{"formula": "clean m-HfO2(001)", "case": "Xe atom (bonded to Hf of the surface) of reacted XeF2 (split into Xe (on Hf) and 2 × F (on Hf)), coverage 0.95 × 10¹⁴ cm⁻²", "xc": "PBEsol ΔSCF on r2SCAN+rVV10 geometries", "remark": "not checked against measurements; the surface is metastable, as it has a lower form; other products may be lower", "core-level Xe 3d5/2 binding-energy shift (relative to Xe bonded to 2 F in gaseous XeF2) [eV]": -3.84}
{"formula": "A-La2O3", "case": "hydrogen at an interstitial site paired with aluminum replacing lanthanum, charge 0, spin 1/2, about C1 symmetry, nucleus: La with 7 O at 2.33 to 2.76 Å, 6.75 Å from the atom with the most spin", "xc": "PBEsol on HSE06 geometries", "remark": "this charge is never the stable one; the cell is far too small for this state; the isotropic part lacks core polarization", "isotropic ¹³⁹La hyperfine coupling a [MHz]": 22.0, "axial ¹³⁹La hyperfine coupling b (A∥ = a + 2b) [MHz]": -0.36}